Pt2Si (I4/mmm)
functional: PBEsol on rescaled r²SCAN geometries
remark: not checked against measurements
ballistic conductance per cross-sectional area of the bulk crystal for [1-1-1] transport at 300 K: 0.813 ×10¹⁵ S/m²